Computed values

| crystal | case | functional | remark | result |
|---|---|---|---|---|
| homogeneous gas-phase protolytic reaction between MoOCl2F2 and HF producing MoOClF3 and HCl | - | ωB97M-V//ωB97X-D3(BJ) | this method missed its lab check on transition metals' reaction enthalpies | reaction enthalpy at 298 K -20.5 kJ/mol; Gibbs energy of reaction at 100 °C and 1 bar -23.5 kJ/mol; Gibbs energy of reaction at 200 °C and 1 bar -24.3 kJ/mol; Gibbs energy of reaction at 300 °C and 1 bar -25.1 kJ/mol; Gibbs energy of reaction at 400 °C and 1 bar -25.9 kJ/mol |
| gas-phase reaction CH2CCHCHCHCCH → CHCCHCHCHCCH + H | - | RPBE//PBE0-D3(BJ) | - | reaction enthalpy at 298 K 318.7 kJ/mol |
| gas-phase reaction of PtH(CH3)(cod) and SiH4 yielding PtH2(cod) and SiH3CH3 | cod: 1,5-cyclooctadiene | ωB97M-V//ωB97X-D3(BJ) | not checked against measurements | reaction enthalpy at 298 K -42.7 kJ/mol; Gibbs energy of reaction at 100 °C and 1 bar -46.7 kJ/mol; Gibbs energy of reaction at 200 °C and 1 bar -48.1 kJ/mol; Gibbs energy of reaction at 300 °C and 1 bar -49.5 kJ/mol; Gibbs energy of reaction at 400 °C and 1 bar -50.9 kJ/mol |
| gas-phase reaction of copper N,N'-dimethylacetamidinate, Cu(Me-amd), with atomic hydrogen to form Cu(CH3NC(CH3)NCH2) and H2 | Me-amd: N,N'-dimethylacetamidinate | CCSD(T)//ωB97X-D3(BJ) | the same calculation in ωB97M-V missed its lab check on transition metals' reaction enthalpies | reaction enthalpy at 298 K -102.2 kJ/mol |